Relaxed structures from a DFT study of these cases:
- tricarbonyl(2,3-dimethylbutadiene)ruthenium adsorbed on TiN(111), with a full layer of F in the places of the next N
- the reaction Ru(dmbd)(CO)3 → Ru(dmbd)(CO)2* + CO (Ru(dmbd)(CO)3 = tricarbonyl(2,3-dimethylbutadiene)ruthenium) on TiN(111), with a full layer of F in the places of the next N

They can include metastable forms and reference structures, such as a clean host or a free molecule. Learned potentials proposed many of the starting structures, and made any amorphous part.

A slab (C8F12H10N36O14RuTi48), relaxed in r2SCAN+rVV10 with the first 48 atoms held:
129
Lattice="10.3475 0 0 -5.1737 8.9612 0 0 0 30" pbc="T T F"
O 1.725 0 6
O 6.898 0 6
O -0.862 1.494 6
O 4.311 1.494 6
O 1.725 2.987 6
O 6.898 2.987 6
O -0.862 4.481 6
O 4.311 4.481 6
O -3.449 5.974 6
O 1.725 5.974 6
O -0.862 7.468 6
O 4.312 7.468 6
Ti 3.449 0 6.95
Ti 8.623 0 6.95
Ti 0.862 1.494 6.95
Ti 6.036 1.494 6.95
Ti -1.725 2.987 6.95
Ti 3.449 2.987 6.95
Ti 0.862 4.481 6.95
Ti 6.036 4.481 6.95
Ti -1.725 5.974 6.95
Ti 3.449 5.974 6.95
Ti -4.311 7.468 6.95
Ti 0.862 7.468 6.95
N 0 0 8.169
N 5.174 0 8.169
N 2.587 1.494 8.169
N 7.761 1.494 8.169
N 0 2.987 8.169
N 5.174 2.987 8.169
N -2.587 4.481 8.169
N 2.587 4.481 8.169
N 0 5.974 8.169
N 5.174 5.974 8.169
N -2.587 7.468 8.169
N 2.587 7.468 8.169
Ti 1.725 0 9.389
Ti 6.898 0 9.389
Ti -0.862 1.494 9.389
Ti 4.311 1.494 9.389
Ti 1.725 2.987 9.389
Ti 6.898 2.987 9.389
Ti -0.862 4.481 9.389
Ti 4.311 4.481 9.389
Ti -3.449 5.974 9.389
Ti 1.725 5.974 9.389
Ti -0.862 7.468 9.389
Ti 4.312 7.468 9.389
N 3.448 0 10.62
N 8.622 0 10.618
N 0.863 1.492 10.62
N 6.037 1.494 10.621
N 3.448 2.986 10.618
N 8.621 2.987 10.621
N 0.862 4.481 10.622
N 6.037 4.48 10.62
N -1.724 5.973 10.619
N 3.448 5.973 10.62
N -4.312 7.467 10.62
N 0.861 7.465 10.62
Ti 5.175 0 11.868
Ti 10.345 0.001 11.868
Ti 2.588 1.497 11.874
Ti 7.763 1.492 11.876
Ti 0 2.988 11.862
Ti 5.172 2.989 11.861
Ti -2.584 4.484 11.872
Ti 2.588 4.478 11.87
Ti -0.002 5.974 11.877
Ti 5.174 5.974 11.874
Ti -2.585 7.466 11.862
Ti 2.588 7.471 11.86
N 1.723 0.001 13.089
N 6.899 0.002 13.074
N 4.308 1.495 13.075
N 9.481 1.489 13.077
N 1.727 2.985 13.076
N 6.902 2.986 13.094
N -0.863 4.484 13.081
N 4.31 4.48 13.073
N -3.449 5.972 13.076
N 1.721 5.969 13.094
N -0.862 7.464 13.075
N 4.311 7.466 13.073
Ti 0.848 1.503 14.163
Ti 6.021 1.483 14.168
Ti -1.706 2.986 14.172
Ti 3.454 2.992 14.16
Ti 0.855 4.455 14.174
Ti 6.024 4.482 14.168
Ti -1.733 5.978 14.166
Ti 3.455 5.973 14.166
Ti 0.861 7.481 14.165
Ti 6.034 7.454 14.164
Ti -1.712 8.95 14.163
Ti 3.445 8.947 14.16
F 5.17 0.002 15.43
F 10.343 0.001 15.41
F 2.588 1.503 15.394
F 7.765 1.479 15.392
F 5.166 2.988 15.41
F 2.589 4.483 15.413
F 7.753 4.487 15.403
F 0.01 5.98 15.386
F 5.173 5.979 15.428
F -2.592 7.475 15.418
F 2.588 7.465 15.416
F 0.008 2.959 15.49
H 2.592 0.709 17.601
H -4.152 8.849 17.594
O 6.934 2.721 17.911
C 8.08 2.857 17.921
H 2.544 3.017 18.02
C -0.52 4.977 18.037
Ru -0.42 3.101 18.103
C 1.736 0.434 18.211
O -0.629 6.109 18.233
C 1.712 2.938 18.712
C 1.139 1.639 18.88
H 4.467 8.527 18.918
H -3.086 8.7 18.979
C -0.079 1.527 19.596
H 1.773 3.623 19.551
C 9.549 0.225 19.781
H 8.488 0.398 19.967
C -0.585 2.771 20.152
H 8.768 2.733 20.584
H 4.777 8.651 20.648
H 0.09 3.418 20.708
